{"compound": "orthorhombic antimony(V) oxide (Sb₂O₅)", "space_group": "Fdd2, #43", "system": "(001) plane strained biaxially by -1%", "method": "DFT-PBEsol", "E(ε) − E(0) [meV per atom]": 0.814, "⟨σ∥⟩ (tension positive) [GPa]": -0.897}
{"compound": "orthorhombic Al1 B1 P2", "space_group": "Pmn2₁, #31", "system": "+1.6% uniaxial deformation along [001]", "method": "DFT-PBEsol", "E(ε) − E(0) [meV per atom]": 2.510, "uniaxial stress (+ tensile, − compressive) [GPa]": 3.260}
{"compound": "hexagonal Al5 Mn1", "space_group": "P6̄2m, #189", "system": "under biaxial strain of +1.5% in the (0001) plane, other dimensions fixed", "method": "SCAN", "E(ε) − E(0) [meV per atom]": 6.335, "⟨σ∥⟩ (tension positive) [GPa]": 4.562}
{"compound": "tetragonal ordered AlAs₀.₅Sb₀.₅", "space_group": "P4̄m2, #115", "system": "-1.5% uniaxial deformation along [110]", "method": "GAM", "E(ε) − E(0) [meV per atom]": 1.398, "uniaxial stress (+ tensile, − compressive) [GPa]": -0.962}
{"compound": "CsRb2Ir3S6", "space_group": "Cm", "system": "+2% biaxial strain in the (001) plane, other dimensions held", "method": "PET-MAD-S 1.6+D3(BJ) (machine-learned potential)", "E(ε) − E(0) [meV per atom]": 10.38, "⟨σ∥⟩ (tension positive) [GPa]": 3.731}
{"compound": "orthorhombic Cd4 Mg1 S2 Se3", "space_group": "Imm2, #44", "system": "(001) plane strained biaxially by +1.5%", "method": "DFT-r2SCAN", "E(ε) − E(0) [meV per atom]": 1.625, "⟨σ∥⟩ (tension positive) [GPa]": 0.634}
{"compound": "rhombohedral K1 S2 Y1", "space_group": "R3̄m, #166", "system": "under biaxial strain of +2% in the (112̄0) plane, other dimensions fixed", "method": "PET-OMAD-S (machine-learned potential)", "E(ε) − E(0) [meV per atom]": 6.410, "⟨σ∥⟩ (tension positive) [GPa]": 1.968}
{"compound": "orthorhombic Ta1 W3", "space_group": "Immm, #71", "system": "(001) plane strained biaxially by -1%", "method": "EAM (force field)", "E(ε) − E(0) [meV per atom]": 5.138, "⟨σ∥⟩ (tension positive) [GPa]": -5.162}
{"compound": "CdMg3S2Te2", "space_group": "Pm", "system": "-0.75% biaxial strain in the (001) plane", "method": "PET-MAD-S 1.6 (machine-learned potential)", "E(ε) − E(0) [meV per atom]": 0.760, "⟨σ∥⟩ (tension positive) [GPa]": -0.601}
{"compound": "berndtite (tin(IV) sulfide)", "space_group": "P3̄m1, #164", "system": "shear strain of +1.5% between the [0001] and [112̄0] directions", "method": "rVV10", "E(ε) − E(0) [meV per atom]": 0.168, "shearing stress [GPa]": 0.152}
{"compound": "rhombohedral As4 Ga3 In4 P3", "space_group": "R3m, #160", "system": "+3% uniaxial deformation along [0001]", "method": "DFT-PBEsol", "E(ε) − E(0) [meV per atom]": 7.557, "uniaxial stress (+ tensile, − compressive) [GPa]": 3.301}
{"compound": "sphalerite zinc telluride", "system": "shear strain of +4.5% between the [001] and [110] directions", "method": "Stillinger-Weber (force field)", "E(ε) − E(0) [meV per atom]": 4.171, "shearing stress [GPa]": 1.050}
{"compound": "double perovskite NaLa₂TaO₆", "system": "+2% uniaxial deformation along [100]", "method": "DFT-PBEsol", "E(ε) − E(0) [meV per atom]": 2.597, "uniaxial stress (+ tensile, − compressive) [GPa]": 3.067}
{"compound": "alpha-boron", "system": "(0001) plane strained biaxially by +1.2%", "method": "MACE-MPA-0+D3(BJ) (machine-learned potential)", "E(ε) − E(0) [meV per atom]": 3.012, "⟨σ∥⟩ (tension positive) [GPa]": 5.726}
{"compound": "monoclinic Hg4 Mg2 S1 Se5", "space_group": "Cm, #8", "system": "(100) plane strained biaxially by -0.75%", "method": "SevenNet-l3i5 (machine-learned potential)", "E(ε) − E(0) [meV per atom]": 0.586, "⟨σ∥⟩ (tension positive) [GPa]": -0.434}
{"compound": "trigonal Ge1 Sb2 Sc2 Te7", "space_group": "P3̄m1, #164", "system": "under biaxial strain of +2% in the (0001) plane, other dimensions fixed", "method": "SCAN+rVV10", "E(ε) − E(0) [meV per atom]": 6.395, "⟨σ∥⟩ (tension positive) [GPa]": 1.687}
{"compound": "monoclinic B4 N3 P1", "space_group": "Cm, #8", "system": "(001) plane strained biaxially by -1.5%", "method": "DFT-r2SCAN", "E(ε) − E(0) [meV per atom]": 7.910, "⟨σ∥⟩ (tension positive) [GPa]": -11.37}
{"compound": "ScInAl2N4", "space_group": "R3m", "system": "+1% biaxial strain in the (0001) plane", "method": "DFT-r2SCAN", "E(ε) − E(0) [meV per atom]": 3.284, "⟨σ∥⟩ (tension positive) [GPa]": 5.396}
{"compound": "monoclinic ordered Sc₀.₅Al₀.₅N", "space_group": "C2/m, #12", "system": "+2% uniaxial deformation along [100]", "method": "WC", "E(ε) − E(0) [meV per atom]": 5.665, "uniaxial stress (+ tensile, − compressive) [GPa]": 9.115}
{"compound": "tetragonal Al1 Li2 Se4 Tl1", "space_group": "I4̄, #82", "system": "under biaxial strain of -3% in the (001) plane, other dimensions fixed", "method": "DFT-r2SCAN", "E(ε) − E(0) [meV per atom]": 11.09, "⟨σ∥⟩ (tension positive) [GPa]": -2.521}
{"compound": "rhombohedral Ag1 Lu1 S1 Se1", "space_group": "R3̄m, #166", "system": "(112̄0) plane strained biaxially by +3%", "method": "DFT-r2SCAN", "E(ε) − E(0) [meV per atom]": 7.203, "⟨σ∥⟩ (tension positive) [GPa]": 1.656}
{"compound": "monoclinic mercury(II) molybdate (HgMoO₄)", "space_group": "C2/c, #15", "system": "(100) plane strained biaxially by -2.4%", "method": "vdW-DF3-opt1", "E(ε) − E(0) [meV per atom]": 4.978, "⟨σ∥⟩ (tension positive) [GPa]": -2.366}
{"compound": "cubic magnesium silicide (Mg₂Si)", "space_group": "Fm3̄m, #225", "system": "(111) plane strained biaxially by -1%", "method": "SevenNet-0+D3(BJ) (machine-learned potential)", "E(ε) − E(0) [meV per atom]": 1.392, "⟨σ∥⟩ (tension positive) [GPa]": -1.097}
{"compound": "L12 NbRu₃", "system": "+1% uniaxial deformation along [001]", "method": "PET-OMAD-S (machine-learned potential)", "E(ε) − E(0) [meV per atom]": 0.922, "uniaxial stress (+ tensile, − compressive) [GPa]": 2.060}